Calculated properties

compound	system	functional	remark	nuclear quadrupole coupling constant C_Q of ¹⁷O [MHz]
amorphous-phase InGaZnO4	O atom (bonded to 3 In and 1 Ga; 3.86 Å from the defect) at an O vacancy (charge +2; the missing O was bonded to 1 In and 3 Zn; nearest metals Zn at 2.0 Å, In at 2.2 Å, Zn at 2.4 Å, Zn at 2.7 Å and Zn at 3.3 Å)	HSE06 on r²SCAN geometries	such values missed their lab check; a learned potential made the glass; includes a lasting rearrangement of the glass	2.01